[r2SCAN+rVV10//rev-vdW-DF2] the reaction MoO2F2* + Al* → MoO2F* + AlF* on Mo(110) (remark: this method puts whole depositions too far uphill): reaction energy relative to isolated adsorbed species, without coadsorbate interactions = -0.98 eV
[rev-vdW-DF2//r2SCAN+rVV10] bare TiN(100) surface, reaction Ru(tmm)(CO)3 → Ru(tmm)(CO)2* + CO* (Ru(tmm)(CO)3 = tricarbonyl(trimethylenemethane)ruthenium) at a full inhibitor layer of acetic acid (bound by AcOH → C2H3O2* + ½ H2; 5.6 per nm²), 1.78 nm² periodic slab model (remark: not checked against measurements; from a constrained structure, not a true saddle; its electronic state is in doubt): energy of the transition state with respect to the separated reactants = 3.20 eV, activation energy from the adsorbed state = 3.59 eV, transition-state energy difference between the inhibited and uninhibited surfaces (inhibited − uninhibited, each at its best site) = 3.50 eV
[LAK + Landauer transport] Σ9 (111)/(-1-15)[1-10] asymmetric tilt grain boundary in bcc W (remark: the same calculation in r2SCAN missed its lab check): RA = 1.99 fΩ m², mean electron reflectance with the (111) grain as the incident side = 59.0 %, mean electron reflectance with the (-1-15) grain as the incident side = 60.8 %, Landauer conductance per unit area = 0.3010 ×10¹⁵ S/m²
[HSE06 ΔSCF on r2SCAN+rVV10 geometries] surface-hydroxylated m-HfO2(-111) (2.3 OH_t and 2.3 OH_br per nm²), F atom (in C2F3O2; bonded to C; one of 3 alike) of the adsorbed product of the step OH* + CF3COOH → O2CCF3* + H2O, areal coverage of 0.76 per square nanometer (remark: its lab check passed, but had no case like this; the product may have lower forms): BE(F 1s) relative to E_vac of the surface prior to adsorption (single-line experimental calibration) = 693.52 eV
[rev-vdW-DF2] NH2/H-terminated AlN(10-10) (one NH2 on each surface Al, one H on each surface N), band of the symmetric N-H stretch of weakly hydrogen-bonded NH2 bonded to Al (2 modes per cell) at the reacting site before the step N-H* + SiMe3(NMe2) → N-SiMe3* + HNMe2, slab model with a cell area of 0.9 nm²: ⟨d⟩ of the stretching bonds = 1.025 angstrom
[r2SCAN+rVV10] initially clean monoclinic ZrO2(-111) with 5.3 HCl per nm² adsorbed, removal of one surface atom as H2O(g), in-plane supercell area: 1.33 nm2 (remark: not checked against measurements; a rebuilt layer, which a real surface needn't reach; an upper bound): energy of removal at the most favourable site found, using surface ligands where any are needed = 1.48 eV
[rev-vdW-DF2//r2SCAN+rVV10] CHF3/Ge(100)-p(2×2), clean surface with buckled dimers, undissociated, 0.78 molecules/nm² (remark: the same calculation in r2SCAN+rVV10 missed its lab check): E_ads (negative for stable adsorption) = -0.19 eV
[r2SCAN+rVV10//rev-vdW-DF2] the reaction cyclo[CH(SiCl3)CHCHCHCH]* → (Cp)* + SiCl3* on Ru/Si-terminated CsCl-type RuSi(110) (remark: the same calculation in rev-vdW-DF2 missed its lab check): activation energy from the adsorbed reactant = 1.98 eV, apparent activation energy relative to the gas-phase reactant = 0.44 eV